Calculated properties

O interstitial in amorphous InGaZnO4 (at a site where it rests at charge 0 as a peroxide ion, with O bonded to Ga at 2.00 Å, Zn at 2.28 Å, and O bonded to Ga at 1.93 Å, Zn at 2.14 Å, In at 2.43 Å) was studied in HSE06 (relaxed in HSE06) (remark: a learned potential made the glass; not checked against measurements, and a related check on crystals missed; the RPA puts such levels lower in energy; one site in one model; includes a lasting rearrangement of the glass), where its transition level below conduction band (0/-2) equals 0.86 eV.